At the HSE06 level, Na2Pt2P2SO7 (Cm) (remark: doubtful: it includes the strain energy of another functional's geometry) shows a ΔEf of -1.59 eV/atom. According to BEEF-vdW, In2Ga2AlP5 (R3m) has a volume of 23.2 Å^3/atom. At the GGA-PBEsol level, rhombohedral MgGeTe2 (R-3m, no. 166) (remark: doubtful) shows a low-frequency dielectric constant of 82.6. According to GGA-PBEsol, rhombohedral BiAuTe2 (R-3m, no. 166) (remark: without LO-TO splitting) has a highest phonon wavenumber at q = 0 (without LO–TO splitting) of 123 cm-1.